DFT results

Within RPBE//rev-vdW-DF2, the splitting of surface-bound CH3OH into surface-bound CH3O and one H adatom on Mo(110) with C6H5C2H5 preadsorbed at an areal density of 1.7 nm⁻² (1.75 nm² cell, PhEt: ethylbenzene) (remark: the search may have missed a lower arrangement of the layer; the clean surface's cell may differ in width) is found to have an energy of the transition state less that on the clean surface, both relative to the gas of 0.34 eV. Within binary-encounter-Bethe (BEB) theory on Hartree-Fock orbitals with an ωB97M-V threshold, gaseous ZnMeCl (name: chloro(methyl)zinc) (remark: not checked against measurements) is found to have an electron-impact ionization rate coefficient (Maxwellian electrons, kT = 2 eV) of 1.6e-16 m³/s, an electron-impact ionization rate coefficient (Maxwellian electrons, kT = 3 eV) of 1.5e-15 m³/s, an electron-impact ionization rate coefficient (Maxwellian electrons, kT = 5 eV) of 1.1e-14 m³/s and an electron-impact ionization rate coefficient (Maxwellian electrons, kT = 10 eV) of 6e-14 m³/s.